Simulation summary

Compound, Space group, System, Theory, Result
Ni₂PdSn, #63, -, r2SCAN, resistivity ρ at 300 K 12.2 micro-ohm cm
Ga3Al3P2Sb4, P3m1, -, PBEsol, lowest zone-center optical phonon frequency (negative if imaginary) 30.08 cm⁻¹
AgCoIrNi, #25, +0.5% uniaxial deformation along [010], PBEsol, magnetic moment 0.65 μ_B/atom
Al₄Cu₂Ru, #139, -, MACE-MPA-0 (machine-learned potential), incompressibility 140 GPa